MgZnO$_2$ in R$\bar{3}$m, rhombohedral was studied in LDA+U, where its computed energy band gap equals 2.63 eV. When Mg0.5Zn0.5O (alloy) is measured, the band gap is 4.5 eV (film).
Ca2BiTaO6 in I4/m (on the lattice of Pb2BiTaO6) was studied in HSE06@PBE, where its computed energy band gap equals 3.77 eV.
Within WC+SOC, CdSiN$_2$ in R3m, rhombohedral (constrained to the ZnSiN$_2$ lattice) is found to have a computed energy band gap of 0.23 eV.
ScYGaN$_3$ in Cm, monoclinic was studied in r²SCAN, where its computed energy band gap equals 2.17 eV.